Calculated properties

SrCaAu₂In₂ [C2/m] was studied in r²SCAN, where its calculated band gap equals 0.0 eV. A neutral missing Pd atom (v_Pd) (site 1 of 3) in Pd₅Sn [Cmmm] (36-atom supercell) was studied in r²SCAN, where its mean outward shift of the defect site's first shell of neighbours equals -0.048 Å and its largest shift of a host atom equals 0.077 Å. Within MS-B86bl, Cs₆RbKAu₄P₄ [Cm] is found to have a hole mass (harmonic mean over directions) of 1.168 m_e. The (010) face of Ca₂O₂Cl₃ [C2/m] (thickness t = 10.0 Å) was studied in r²SCAN, where its mean distance to the nearest neighbour equals 2.207 Å, its distance between the film's outermost nuclei equals 9.294 Å and its shortest distance between two atoms equals 1.316 Å. The (110) surface of Mg2ZnO3 [Cmc21] (9.8 Å film) was studied in PBEsol+D3(BJ) (remark: doubtful: it includes the strain energy of another functional's geometry), where its surface energy equals 1.6 J/m². Within r²SCAN, a (001) film of TlCO₂H (around 9 Å in thickness) is found to have a calculated smallest direct gap of 3.374 eV. The (010) surface of RhPtGe2 [Pmn21] (5.5 Å film) was studied in optPBE-vdW, where its work function equals 4.9 eV. Within MEAM (force field), the (010) face of Ag₅Cu [Cm] (thickness t = 5.6 Å) is found to have a surface energy of 0.9 J/m².